DFT results

Formula; Space group; System; Theory; Remark; Result
amorphous HfAl2O5; -; reaction Hf-O + H2 → Hf-H + H-O of one molecule with one Hf-O bond, at one 2.09 Å bond picked for a low transition state, with the attacked Hf bonded to 6 O, and the leaving O to 2 Al and 1 Hf at angles of 99° and 111° to the bond; PBE0-D3(BJ) on r2SCAN+rVV10 geometries; "a learned potential made the glass; the attacked bond doesn't fully break"; "computed HOMO–LUMO gap of the transition-state cell at Γ 6.25 eV; computed Γ-point electronic gap of the cell in the reaction's final state 6.65 eV"
bare TiN(100); -; reaction AlEt3 → AlEt2* + Et* (dissociative adsorption), 1.16 nm² cell; r2SCAN+rVV10; -; "ZPE(TS) − ZPE(adsorbed state) -0.04 eV; ΔE_ZPE of the TS with respect to the separated reactants -0.03 eV; zero-point vibrational energy (ZPVE) correction to the adsorption energy of the reactant before it reacts 0.01 eV; zero-point energy correction to the reaction energy from the separated reactants to the product -0.01 eV"
SiH3N(CH3)2 on the CH3-modified NbSi2(10-12) slab (silicon termination, initial CH3 surface density 7.8 per nm²); -; simulation cell of 1.53 nm² in the surface plane; RPBE//rev-vdW-DF2; "the same calculation in rev-vdW-DF2 missed its lab check on clean surfaces; the surface itself rearranges; may include a further rebuilding of the surface"; adsorption energy (negative values indicate binding) 0.09 eV
6-atom silver nucleus on the clean RuO2(110) surface; -; lowest-lying isomer found, unreacted with the support; RPBE; "the same calculation in r2SCAN+rVV10 missed its lab check; the slab's magnetism may be an artefact"; "E_b/n relative to isolated adatoms (positive = attractive) 0.59 eV; E_(N−1) + E_1 − E_N (adsorbed clusters and isolated adatom) 0.63 eV; energy per metal atom referenced to the bulk phase of the metal 0.42 eV; average energy per atom needed to remove all atoms of the cluster from the surface to vacuum as free atoms 1.60 eV; E_4 + E_2 − E_N (adsorbed clusters, N the total number of atoms) 0.65 eV; E_3 + E_3 − E_N (adsorbed clusters, N the total number of atoms) 0.22 eV"
amorphous LaAlO3 with one added Sn atom; -; q = +1, midgap Fermi level, mean over the most stable site in each supercell; DD-PBE0 on r2SCAN geometries; "not checked against measurements; a learned potential made the glass"; dissolution energy with respect to a free Sn atom -1.56 eV
aqueous cleavage of the Si-O bond of Si(CH3)(OH)2-OSiH3 (a cluster model of a low-k organosilicate) by water (helped by F⁻); -; 1 M etchant, 3 more waters treated explicitly, associative channel; r2SCAN-D4/SMD//B3LYP-D4; "this method missed its lab check; no saddle was found, so a constrained structure stands in for it; in ωB97M-V/SMD it lies below a neighboring minimum, so is no barrier from that side"; ΔG‡(TS1) vs. separated reactants (Si–O formation + H transfer, 25 °C) 73.9 kJ mol⁻¹
perovskite CaTiO3 with 1 Cd for Ca in 8 formula units; -; stress-free, space group Pm, pseudocubic axes a ≤ b ≤ c; DFT (PBEsol); "the same calculation in r2SCAN+rVV10 missed its lab check; the perovskite cell's tilts and polarity may come from its cation order; the cell is polar, so this may be a frozen ferroelectric's response"; "soft phonon frequency for polarization along a 72 cm^-1; soft-mode wavenumber along b 91 cm^-1; frequency of the soft mode polarized along c 106 cm^-1; Δε_soft/ε_ion along a 0.24; fraction of the b-axis ionic permittivity due to the soft mode 0.54; fraction of the c-axis ionic permittivity due to the soft mode 0.30"
extra Y atom in amorphous SiO2 with one OH group per six Si; -; charge state 0, averaged over the lowest-energy site in each cell; PBEsol on r2SCAN geometries; "not checked against measurements; the glass is a bond-switching model"; "formation energy in the Y-rich limit (bulk Y reference) -0.99 eV; dissolution energy with respect to a free Y atom -5.60 eV"
a-InGaZnO (In:Ga:Zn = 5:1:6); -; "O atom (neighbours Zn at 2.02 Å (which has 4 O), Ga at 2.07 Å (5 O), Zn at 2.10 Å (4 O), In at 2.21 Å (5 O); 3.83 Å from the defect) at an O vacancy (charge +2; the missing O was bonded to 4 Zn; nearest metals Zn at 2.0 Å, Zn at 2.1 Å, Zn at 2.1 Å, Zn at 2.3 Å and Ga at 3.3 Å)"; r2SCAN with half a core hole; "such values missed their lab check; a learned potential made the glass"; "O K-edge onset energy relative to that of the same atom in the defect-free cell -0.71 eV; shift in the center of gravity of the O K-edge absorption relative to the same atom without the defect 0.28 eV"
a-InGaZnO (In:Ga:Zn = 10:1:1); -; "O atom (bonded to 4 In; 3.79 Å from the defect) at interstitial H (charge -1; as a hydroxyl; nearest metals Ga at 2.4 Å, In at 2.6 Å, In at 2.7 Å, In at 2.7 Å and In at 3.2 Å)"; r2SCAN meta-GGA; "such values missed their lab check; a learned potential made the glass; metals trap two of the electrons, and in HSE06 such forms are almost never as stable as charge +1; includes a lasting rearrangement of the glass"; "¹⁷O quadrupolar coupling constant C_Q 1.32 MHz; quadrupole asymmetry parameter η 0.38"
an O vacancy with added N near the interface of amorphous HfO2 on amorphous InGaZn4O7; -; 2.7 Å into the amorphous InGaZn4O7 from interface 1; HSE06 hybrid DFT; "one site in one model; one charge is only metastable; the glass itself may hold the carrier; the defect moves or rebonds away from this site; includes a wider rearrangement of the stack; an unsure charge correction; its depth differs with its charge; this method missed its lab check"; defect level (+3/+2) above E_V of a-InGaZn4O7 2.78 eV
α-Al2O3; -; carbon at the oxygen position adjacent to lanthanum at the aluminum position, charge +1, spin 1/2, about C1 symmetry, nucleus: Al with 4 O at 1.75 to 2.14 Å and 1 C at 1.94 Å, 1.94 Å from the atom with the most spin; DD-PBE0 on HSE06 geometries; this charge is never the stable one; ∫(ρ↑ − ρ↓) dV over the atom's Voronoi cell 0.032 electrons
monoclinic HfO2; -; silver at the hafnium position, charge -2, spin 1/2, about C1 symmetry, nucleus: Hf with 7 O at 1.99 to 2.27 Å, 3.7 Å from the atom with the most spin; DD-PBE0 on HSE06 geometries; -; ∫(ρ↑ − ρ↓) dV over the atom's Voronoi cell 0.004 electrons
monoclinic ZrO2; -; niobium at the zirconium position adjacent to scandium at the zirconium position, lowest-energy structure taken separately for each charge; r2SCAN meta-GGA; "the pair may not be bound; the supercell may bias an open shell's anisotropy; not checked against measurements"; "∂E^f/∂ε_biax, (001) plane, tensile ε > 0, q = -2, E_F = VBM -63 meV/%; slope of defect formation energy vs. tensile strain, uniaxial stress along [100], charge -2, Fermi level at the valence band edge -91 meV/%"
clean Si(001)-2×1; -; band of the wag of GeH2 bonded to two Ge (one mode per cell) at the reacting site after the step Ge2H6(g) → Ge2H5* + H* (at neighbouring atoms of two dimers in one row (bare Si and bare Ge)), 2.4 nm² cell; DFT (PBEsol); the product may have lower forms; harmonic wavenumber 566 cm^-1
the reaction HCOOH* → COOH* + H* on Ru(10-15) precovered with 8.9 CO per nm²; -; 1.35 nm² cell; RPBE//rev-vdW-DF2; "the barrier may be too high, as the path starts above the reactants' lowest state; the layer rearranges into a higher form than its reference, and a lower one may exist; the search may have missed a lower arrangement of the layer; the clean surface's value is doubtful"; transition-state destabilisation relative to the clean surface, both energies referenced to the gas (positive = less stable) 1.37 eV
wurtzite AlN; P63mc; N on Al's site, charge +3, Cs symmetry, local vibrational mode: the 2nd highest of 2; PBEsol at r2SCAN's lattice; -; harmonic wavenumber 1032 cm^-1
3C-SiC; F-43m; boron at the silicon position adjacent to antisite carbon on the silicon sublattice, 3C polytype, charge +1, Cs symmetry, local vibrational mode: the highest of 6, mainly a stretch of C-C; r2SCAN meta-GGA; the structure may be metastable in r2SCAN; "harmonic wavenumber 1056 cm^-1; harmonic wavenumber ν̃ with the defect's carbon-12 atom replaced by carbon-13 1035 cm^-1; harmonic frequency with one ¹²C atom 1.50 Å from the defect's C replaced by ¹³C 1040 cm^-1"
atomistic model 2 of the all-amorphous SiO2-on-InGaZnO4 stack; -; "O atom (bonded to 1 Ga at 1.85 Å, 1 Zn at 2.01 Å and 1 In at 2.13 Å; 3.1 Å from the defect's centre; 4.5 Å into the amorphous InGaZnO4 from the interface) at an O vacancy with added F (charge +1; 1.9 Å into the amorphous InGaZnO4 from the interface) in a stack"; r2SCAN ΔSCF on HSE06 geometries; "atoms' shifts narrowly missed their lab check; one small model of the interface"; defect-induced shift in the O 1s binding energy of the same atom 0.54 eV
aqueous conversion of [Bi(NH2OH)(OH)(H2O)6]²⁺ (distorted dodecahedral, singlet, ligand bound by 1 amine N, protonated at O on N) to [Bi(NH2OH)(OH)(H2O)5]²⁺ (pentagonal bipyramidal, singlet, ligand bound by 1 O on N, protonated at amine N); -; "balanced by liquid water; ligand, in any protonation state: hydroxylamine"; ωB97M-V/SMD//B3LYP-D4 with no outer waters; not checked against measurements; standard free energy change ΔG° at 25 °C -20.2 kJ mol⁻¹
shorted metal-ferroelectric-metal structure of Pca2_1 Hf0.5Zr0.5O2(001) with W(110) as top and bottom electrodes; -; 8-cation-layer film, cation-ordered, strained bcc W electrodes matching the film, abrupt single domain, cubic fluorite taken as zero polarization, Ti in place of W in the top electrode's first plane, the top interface at the tail of P; spin-polarized r2SCAN+rVV10 on geometries relaxed without spin; the same calculation in HSE06 missed its lab check; "electron Schottky barrier height with polarization pointing away from the interface 1.17 eV; Schottky barrier for electrons Φ_Bn (P toward the contact) 2.05 eV; Schottky barrier for holes Φ_Bp (P away from the contact) 3.46 eV; hole Schottky barrier height with polarization pointing toward the interface 2.58 eV"
CH3OH* → CH2OH* + H* on Ir(211) at an hfac precoverage of 1.6 nm⁻²; -; 1.82 nm² cell, hfac: hexafluoroacetylacetonate; rev-vdW-DF2; "this method missed its lab check on clean surfaces' barriers; the clean surface's cell may differ in width"; transition-state destabilisation relative to the clean surface, both energies referenced to the gas (positive = less stable) -0.51 eV
amorphous oxide of Ga and Zn in the atomic ratio 1:5; -; "Zn atom (bonded to 3 O and 1 H; to 3 O without the defect; 1.73 Å from the defect) at an O vacancy holding one H (charge -1; as H on metal; the missing O was bonded to 4 Zn; nearest metals Zn at 1.6 Å, Zn at 1.7 Å, Zn at 1.7 Å, Zn at 2.2 Å and Zn at 3.5 Å)"; LAK on r2SCAN geometries; "such values missed their lab check; a learned potential made the glass; metals trap two of the electrons, and in HSE06 such forms are almost never as stable as charge +1"; ⁶⁷Zn NQCC (C_Q) -17.7 MHz
the gas-phase dissociative electron attachment e⁻ + GeF(hmds) → Ge(hmds) + F⁻; -; hmds: bis(trimethylsilyl)amido; ωB97M-V//ωB97X-D3(BJ); not checked against measurements; thermochemical threshold E_th(0 K) 2.24 eV
rock salt Al0.75Sc0.25N with Hf on 4.17% of the cation sites and C on 4.17% of the anion sites; -; stress-free, one quasi-random Al34Sc12Hf2C2N46 cell; HSE06 on r2SCAN+rVV10 geometries; this method missed its lab check; computed band gap (counting any defect levels) 2.4 eV
Hf2Si2O5N2 (amorphous); -; reaction Si-N + H2 → Si-H + H-N of one molecule with one Si-N bond, N bound to 3 Si is displaced from Si with 2 O and 2 N ligands, at a single representative 1.69 Å bond forming Si–N–Si angles of 120° and 151°; r2SCAN+rVV10; "not checked against measurements; a learned potential made the glass; the search is unsure in glasses with a metal"; ΔE(free molecule + empty glass → pre-reaction complex) -0.29 eV
the gas-phase protolysis W(CH3O)2F4 + CH3OH → W(CH3O)3F3 + HF; -; -; ωB97X-D3(BJ); -; "new W–O bond length in the first product 1.85 Å; first-product Mayer bond order for the newly created W–O bond 1.21; Hirshfeld stockholder charge on the first product's tungsten atom 0.88 e; H-F bond length in the second product (bond formed by the reaction) 0.93 Å; MBO(H–F) for the new bond in the second product 0.97"
tetragonal rutile SnO2; -; silver at the tin position, charge -1, spin 1, about D2h symmetry, nucleus: Sn with 6 O at 2.02 to 2.08 Å, 3.71 Å from the atom with the most spin, mean of 4 alike; HSE06 hybrid DFT; -; "∫(ρ↑ − ρ↓) dV over the atom's Voronoi cell 0.001 electrons; s-projected spin magnetization within the atom's PAW sphere -0.001 electrons; d-projected spin magnetization within the atom's PAW sphere 0.003 electrons; f-orbital spin population in the atom's PAW sphere 0.001 electrons"
amorphous In-Zn oxide (In:Zn = 1:2); -; "O atom (bonded to 1 In and 3 Zn; 2.65 Å from the defect) at interstitial H (charge -1; as H on metal; nearest metals Zn at 1.7 Å, Zn at 1.7 Å, Zn at 2.6 Å, Zn at 2.7 Å and Zn at 2.9 Å)"; HSE06 on r2SCAN geometries; "such values missed their lab check; a learned potential made the glass; usually not the lowest form at this charge; includes a lasting rearrangement of the glass"; ¹⁷O quadrupolar coupling constant C_Q -1.34 MHz
orthorhombic Ta3N5; -; interstitial platinum atom; r2SCAN with HSE06 band edges; a lower state may be missing; "zero-phonon line (ZPL) for hole capture at q = 0 1.16 eV; lattice reorganization energy λ (h⁺ capture, initial q = 0) 0.56 eV; average phonon energy for hole capture in charge state 0 50 meV; lower bound on the Huang–Rhys factor S for hole capture in charge state 0 11.1; ΔE_b (classical, nonradiative hole capture, q = 0) 0.16 eV; luminescence band width at room temperature for capture of a hole by the defect with charge 0 0.45 eV"
the aqueous cleavage of the Si-O bond of Si(OH)3-OGa(OH)2(H2O) (a cluster model of a silicate of Ga) by H3PO4; -; 3 further explicit waters, etchant at 1 mol/L, associative path; r2SCAN-D4/SMD//B3LYP-D4; "this method missed its lab check; includes the metal's uptake of water; the metal may hold too few waters; forms with a further bridge, which can be much lower, were left out"; "Gibbs free energy of the first transition state (Si-O bond formation) relative to the separated reactants at 25 °C 27.4 kJ mol⁻¹; free energy ΔG of the reaction intermediate referenced to infinitely separated reactants (adduct, 25 °C) 11.5 kJ mol⁻¹"
attack of aqueous HF2⁻, accompanied by NH4⁺, that breaks the Ge–Ge bond of the Ge cluster model GeH2(OH)-GeH3; -; adduct-free direct pathway, 1 M etchant as a preformed complex, 3 added explicit waters; r2SCAN-D4/SMD//B3LYP-D4; "this method missed its lab check; the change with temperature is unreliable; ωB97M-V's barriers for Ge and SiGe are far above those from measured etch rates"; log10 of the pseudo-first-order Eyring rate constant per bond in s⁻¹ at 80 °C and 1 mol/L preassociated etchant -7.4